LDA run on ScAlN2 (R-3m), Pb substituting for Sc, under +2% of biaxial strain in the (0001) plane ({111} on the underlying cubic axes), 1 in 8 finished: substitutional energy = 8.0 eV
r²SCAN run on calcite-type GaBO3 (R-3c), Sn substituting for B, 1 in 8 (remark: doubtful: it includes the strain energy of another functional's geometry) finished: substitutional energy = 7.3 eV
PET-MAD-S 1.6 (machine-learned potential) run on barium monogermanide (Cmcm), Cs_Ba defect, 1 of 16 replaced finished: substitutional energy = 1.5 eV
LDA run on hafnium germanate (I4₁/a), Sb_Ge defect, 1 of 4 replaced (remark: doubtful: it includes the strain energy of another functional's geometry) finished: substitutional energy = 2.7 eV
MACE-MPA-0 (machine-learned potential) run on FeB-type TiSi (Pnma), Al substituting for Si, 1 in 16 finished: substitutional energy = 0.9 eV
r²SCAN run on ordered GaAs₀.₈Sb₀.₂ (Cm), Si_As defect (site 3 of 4), 1 of 12 replaced (remark: doubtful: it includes the strain energy of another functional's geometry) finished: substitutional energy = 1.4 eV
PBE+D3(BJ) run on Mo₄S₄Se₃Te (P3m1), Ta_Mo defect (site 1 of 4), 1 of 12 replaced finished: substitutional energy = -0.2 eV
SevenNet-0 (machine-learned potential) run on SrPd₂Ge₂ (I4/mmm), La_Sr defect, 1 of 5 replaced finished: substitutional energy = -0.7 eV